DFT results

InAs (F-43m), in biaxial tension in (111), equal strains in the plane, free along its normal by RPBE (remark: not checked against measurements) → first-peak true stress of the perfect crystal in biaxial tension 7.46 GPa, nominal equibiaxial strain at the stress maximum 20 %